When Si substituting for Ge (SiGe) (5-fold site) in LaRuGe$_3$ (I4mm) (1 in every 15 substituted) is calculated with DFT-PBEsol, the substitution energy is -0.08 eV.